r2SCAN+rVV10 run on nevskite (bismuth monoselenide) (#164), vanadium-for-bismuth substitution (site 1 of 3), 1 out of 18 (remark: doubtful: it includes the strain energy of another functional's geometry) finished: substitution energy = -0.74 eV
r2SCAN+D3(BJ) run on 1T-hafnium diselenide, sulfur-for-selenium substitution, 1 out of 18 finished: substitution energy = -0.49 eV
PBEsol run on In2MgSr2 (#127), tin-for-indium substitution, 1 out of 12 finished: substitution energy = -0.60 eV
vdW-DF-cx run on Ge8S3Te5 (Pm), Sb substituting for Te (site 1 of 5), 1 in 10 (remark: doubtful: it includes the strain energy of another functional's geometry) finished: substitution energy = 0.67 eV